DFT results

Crystal  Space group  Theory  net magnetic moment μ [μ_B/atom]
orthorhombic Al2 Be1 O6 Ti1  Pnma  r2SCAN+U  0.00
rhombohedral Be5 Po1 Te4  R3m  r2SCAN+rVV10  0.00
monoclinic Ag2 O10 P1 Ti2 V1  P2₁  r2SCAN+rVV10  0.00
orthorhombic Au2 O3 Si1  Cmcm  DFT-HSE06  0.00
hexagonal cesium metagermanate  P6₃  DFT-r2SCAN  0.00
hexagonal iron diboride  P6/mmm  DFT-r2SCAN  1.10
trigonal Ti2 W1  P3̄m1  DFT-r2SCAN  0.00
ZnReO3  R32  DFT-r2SCAN  0.00
orthorhombic Al1 In1 Mg1 S4  Imma  vdW-DF3-opt2  0.00
tetragonal Mg2 Ti6 Zn1  I4/mmm  DFT (LDA)  0.00
tetragonal Hg1 S4 Tl2  I4̄  r2SCAN+rVV10  0.00
trigonal Hf3 Os2 Ru1  P3̄m1  DFT-r2SCAN  0.00